First-principles data

| crystal | space group | case | functional | remark | average volume per atom [Å³ per atom] |
|---|---|---|---|---|---|
| Rh₃Co₂ | Cmmm | - | r2SCAN | doubtful | 12.9 |
| La₆Al₂NO | Fm-3m | -1% biaxial strain in the (110) plane | PBEsol | - | 24.6 |
| Co₃Al₂ | R-3m | +1.6% uniaxial strain along [0001] | r2SCAN | - | 13.0 |
| LaCoGeN | P4/nmm | - | PBEsol | - | 15.5 |